Simulation summary

formula	symmetry	functional	result
PdV2F12	P21, no. 4	r2SCAN+U+rVV10	heat of formation -2.52 eV per atom
V6Cd3C4	P-31m, no. 162	DFT-r2SCAN	magnetic moment 0.00 μB/atom